DFT results

## Ra2Cu2PuSe5 (C2/m)
r²SCAN+rVV10 results
electron DOS effective mass: 5.6 m₀
conduction band effective density of states N_c at 300 K: 3.3e+20 cm^-3
energy separation to the next conduction band of the same spin: 0.06 eV
hole mass: 1.8 m₀
valence-band density-of-states effective mass: 3.0 m₀
VB effective density of states at 300 K: 1.3e+20 cm^-3

## SrAl4O7 (strontium dialuminate) (Pmn21)
r2SCAN results
electron DOS effective mass: 0.43 m₀
conduction band effective density of states N_c at 300 K: 7.1e+18 cm^-3
spacing of the two lowest CBs: 1.03 eV
hole mass: 8.2 m₀
valence-band density-of-states effective mass: 9.6 m₀
VB effective density of states at 300 K: 7.5e+20 cm^-3

## Hg2Ni2SF6 (Fd-3m)
r²SCAN+U results
electron DOS effective mass: 0.44 m₀
conduction band effective density of states N_c at 300 K: 7.3e+18 cm^-3
energy separation to the next conduction band of the same spin: 2.29 eV
hole mass: 2.2 m₀
valence-band density-of-states effective mass: 2.2 m₀
VB effective density of states at 300 K: 8.4e+19 cm^-3

## CaFeGe2O6 (C2/c)
r²SCAN+U results
electron DOS effective mass: 0.41 m₀
conduction band effective density of states N_c at 300 K: 6.5e+18 cm^-3
energy separation to the next conduction band of the same spin: 1.43 eV
hole mass: 26 m₀
valence-band density-of-states effective mass: 13 m₀
VB effective density of states at 300 K: 1.2e+21 cm^-3

## AgNpBr5 (C2/c)
r²SCAN+rVV10 results
electron DOS effective mass: 13 m₀
conduction band effective density of states N_c at 300 K: 1.2e+21 cm^-3
energy separation to the next conduction band of the same spin: 0.01 eV
hole mass: 5.4 m₀
valence-band density-of-states effective mass: 5.5 m₀
VB effective density of states at 300 K: 3.2e+20 cm^-3

## Co2PaReO8 (Cmmm)
r²SCAN+U results
electron DOS effective mass: 4.0 m₀
conduction band effective density of states N_c at 300 K: 2e+20 cm^-3
energy separation to the next conduction band of the same spin: 0.37 eV
hole mass: 3.4 m₀
valence-band density-of-states effective mass: 8.6 m₀
VB effective density of states at 300 K: 6.3e+20 cm^-3

## Li2B2S7 (C2/c)
r2SCAN results
electron DOS effective mass: 2.2 m₀
conduction band effective density of states N_c at 300 K: 8.3e+19 cm^-3
spacing of the two lowest CBs: 0.23 eV
hole mass: 2.3 m₀
valence-band density-of-states effective mass: 3.3 m₀
VB effective density of states at 300 K: 1.5e+20 cm^-3

## half-Heusler LiCdAs (F-43m)
r2SCAN results
electron DOS effective mass: 0.045 m₀
conduction band effective density of states N_c at 300 K: 2.4e+17 cm^-3
spacing of the two lowest CBs: 3.13 eV
hole mass: 0.39 m₀
valence-band density-of-states effective mass: 1.3 m₀
VB effective density of states at 300 K: 3.6e+19 cm^-3

## AuRhF5 (C2/c)
r2SCAN results
electron DOS effective mass: 6.3 m₀
conduction band effective density of states N_c at 300 K: 4e+20 cm^-3
energy separation to the next conduction band of the same spin: 0.10 eV
exchange splitting between the conduction band minima of the two spin channels: 0.91 eV
hole mass: 2.7 m₀
valence-band density-of-states effective mass: 1.9 m₀

## Rb2NaBP2 (C2/m)
r²SCAN+rVV10 results
electron DOS effective mass: 1.8 m₀
conduction band effective density of states N_c at 300 K: 5.9e+19 cm^-3
spacing of the two lowest CBs: 0.32 eV
hole mass: 2.3 m₀
valence-band density-of-states effective mass: 2.9 m₀
VB effective density of states at 300 K: 1.2e+20 cm^-3

## CsAg2F7 (C2/c)
r2SCAN results
electron DOS effective mass: 13 m₀
conduction band effective density of states N_c at 300 K: 1.2e+21 cm^-3
spacing of the two lowest CBs: 0.00 eV
hole mass: 7.6 m₀
valence-band density-of-states effective mass: 7.7 m₀
VB effective density of states at 300 K: 5.4e+20 cm^-3

## KLi2MnBr6 (P-1)
r²SCAN+U+rVV10 results
electron DOS effective mass: 11 m₀
conduction band effective density of states N_c at 300 K: 8.6e+20 cm^-3
energy separation to the next conduction band of the same spin: 2.82 eV
hole mass: 7.3 m₀
valence-band density-of-states effective mass: 9.2 m₀
VB effective density of states at 300 K: 7e+20 cm^-3

## Rb2K2O(NO2)2 (Immm)
r2SCAN results
electron DOS effective mass: 5.6 m₀
conduction band effective density of states N_c at 300 K: 3.3e+20 cm^-3
spacing of the two lowest CBs: 0.03 eV
hole mass: 2.0 m₀
valence-band density-of-states effective mass: 4.7 m₀
VB effective density of states at 300 K: 2.5e+20 cm^-3

## Na4AgBr5 (Immm)
r²SCAN+rVV10 results
electron DOS effective mass: 0.36 m₀
conduction band effective density of states N_c at 300 K: 5.3e+18 cm^-3
spacing of the two lowest CBs: 1.89 eV
hole mass: 1.4 m₀
valence-band density-of-states effective mass: 6.1 m₀
VB effective density of states at 300 K: 3.8e+20 cm^-3

## PaOBr (R-3m)
r²SCAN+rVV10 results
electron DOS effective mass: 6.8 m₀
conduction band effective density of states N_c at 300 K: 4.5e+20 cm^-3
energy separation to the next conduction band of the same spin: 0.03 eV
hole mass: 12 m₀
valence-band density-of-states effective mass: 10 m₀
VB effective density of states at 300 K: 8.3e+20 cm^-3

## Pd3V2S8 (Pbam)
r2SCAN results
electron DOS effective mass: 2.4 m₀
conduction band effective density of states N_c at 300 K: 9.3e+19 cm^-3
spacing of the two lowest CBs: 0.00 eV
hole mass: 1.4 m₀
valence-band density-of-states effective mass: 2.7 m₀
VB effective density of states at 300 K: 1.1e+20 cm^-3